With HSE06, we obtain for cubic sodium chromium fluoride NaCrF6 (001) in #225 (4.1 Å thick film) a net magnetization of 0.12 μB/atom.

With PBEsol, we obtain for Sn substituting for Ga in AuGaS2 in Cc (1 in 8) a theoretical ε(lowest unoccupied) − ε(highest occupied) of 0.032 eV.

Calculations on hexagonal intermetallic MgScGa (10-10) in #194 (12.3 Å thick film) with HSE12s (remark: doubtful: it includes the strain energy of another functional's geometry) yield a surface energy of 1.67 J m⁻².

Calculations on a neutral Se antisite on the Pd site (SePd) in a sheet of palladium selenide Pd2Se3 (20-atom cell, Pd-rich growth conditions) with r2SCAN yield a formation energy of 2.63 eV.

Calculations on cubic intermetallic IrNiCuAl (110) in #216 (6.2 Å thick film) with r2SCAN yield a mean distance to the closest neighbouring atom of 2.464 Å, a geometric slab thickness excluding atomic radii of 4.354 Å and a shortest nearest-neighbor distance of 2.413 Å.

Calculations on neutral interstitial H (H(i)) in tetragonal intermetallic BaGa3Al4 in #123 (32-site supercell, all Δμ = 0 relative to the elemental phases) with HSE06 (remark: doubtful: it includes the strain energy of another functional's geometry) yield a formation energy of 0.62 eV.

Calculations on monoclinic intermetallic Co6Cu (001) in #12 (22.0 Å thick film) with HSE06 yield a theoretical electronic band gap of 0.00 eV.

Calculations on delta3-molybdenum mononitride with LDA yield a density of states N(E) averaged over approximately E_F ± 0.4 eV of 0.395 states/eV per atom.

With r2SCAN, we obtain for Zr replacing Hf (ZrHf) (site 4 of 5) in tetragonal intermetallic MgHf12In3 in #123 (dopant: Zr, 4.17%) a cell length a of 4.417 Å, a c lattice constant of 17.67 Å, a mean dopant–neighbour distance over the 12 closest atoms of 3.130 Å and a relative change in mean atomic volume of 0.099 %.

Calculations on Sn replacing Ge (SnGe) in tetragonal strontium palladium copper germanide SrPdCuGe2 in #119 (on 1 of 10 sublattice sites) with LDA yield a density of states N(E) averaged over approximately E_F ± 0.4 eV of 0.441 states/eV per atom.

Calculations on W replacing Ag (WAg) in delafossite silver indium oxide (on 1 of 7 sublattice sites) with PBEsol yield an energy of substitution of 2.16 eV.

With SCAN+rVV10, we obtain for a neutral native K interstitial (K(i)) in cubic potassium ruthenium bromide K2RuBr6 in #225 (supercell of 36 atoms) a density of states N(E) averaged over approximately E_F ± 0.4 eV of 0.334 states/eV per atom, a spin polarization near the Fermi level of -97.70 %, a total spin moment m_s of the cell of 7 μ_B and a maximum local spin moment of 1.348 μ_B.